Q: What does PBEsol ΔSCF on r2SCAN+rVV10 geometries give for a surface Zn atom (bonded to 4 O; 2.6 Å below the adsorbate-free surface's top heavy atom) beside intact adsorbed ZrCl4 on non-crystalline InGaZnO4 carrying 6.9 OH per nm² of surface (areal coverage of 0.86 per square nanometer) (remark: its lab check passed, but had no case like this; one small patch, and a learned potential made the glass; the surface is metastable, as it has a lower form; its calibration, in a metal, may not carry over; a bond of the surface opens)?
A: The Zn 2p3/2 core-electron binding energy (CEBE) from the adsorbate-free substrate's vacuum level on a scale anchored to one measured line is 1025.64 eV.

Q: What does PBEsol ΔSCF on r2SCAN+rVV10 geometries give for a Cl atom (in CH3Cl3MoO; bonded to Mo; accepting an H bond from O; one of 3 alike) of the adsorbed product of the step O-MoCl4* + MeOH → O-MoCl3(OMe)* + HCl (earlier: MoCl5 binds at O-H and loses Cl as HCl) on (101) surface of α-cristobalite SiO2 with a single-silanol density of 4.9 nm⁻² (areal coverage of 0.61 per square nanometer) (remark: not checked against measurements; the product may have lower forms)?
A: The Cl 2p3/2 binding energy shift relative to Cl bonded to H in gas-phase HCl is -2.91 eV.

Task: estimate the transition-state theory on rev-vdW-DF2//r2SCAN+rVV10 result for the reaction HfCl4 → HfCl3* + Cl* at a full inhibitor layer of CF3COOH (bound by CF3COOH → C2O2F3* + ½ H2; 6.1 per nm²) on bare Cu(111) (1.48 nm² cell, gas at 10 Pa) (remark: not checked against measurements; the inhibitors move aside, over an unknown barrier; the top may be a constrained point on the way into the layer; with estimated vibrations).
Answer: common logarithm of the forward reaction rate coefficient (per second, from the adsorbed state) at 250 °C -8.1

Task: estimate the rev-vdW-DF2 result for *Mo(CH2CHCH2)4 + *O → *Mo(CH2CHCH2)3 + *CH2CH(CH2)O on Mo(110) (remark: this method missed its lab check; only an estimate, as no saddle converged).
Answer: activation energy relative to the separately adsorbed reactants 2.05 eV

Task: estimate the HSE06-D3(BJ)//r2SCAN+rVV10 result for the reaction O-H* + MoCl5 → O-MoCl4* + HCl at a full inhibitor layer of butylphosphonic acid (bound by BuPO3H2 + OH* → PC4H10O3* + H2O; 3.3 per nm²), less one molecule per cell, on non-crystalline HfO2 with 6.7 surface OH groups per square nanometer (1.19 nm² surface unit cell) (remark: not checked against measurements; a product has no bond to the surface, and might desorb; one patch of a glass that a learned potential made; the separated products may be too high).
Answer: reaction energy between isolated reactants and isolated products -1.32 eV

Task: estimate the RPBE result for an isolated Ru adatom on a monolayer of Co grown pseudomorphically on Ru(0001) (remark: not checked against measurements; the adatom is metastable, as it's lower once it enters or rearranges the surface; it's partly embedded in the top layer; the program warned about an electronic state; functionals disagree on its spin; the added element's arrangement is assumed).
Answer: minimum activation energy for surface diffusion by hopping 0.109 eV

Q: What does HSE06//r2SCAN+rVV10 give for the H-terminated Si(111) surface, one H atop each top Si atom, after Cl substitution of 7.8 H nm⁻² (surface unit cell of 1.15 nm²) (remark: r2SCAN+rVV10 missed its lab check on level shifts)?
A: The valence band edge of the slab, referenced to the vacuum level is -6.25 eV and the LUMO energy of the slab with respect to the vacuum level is -4.63 eV.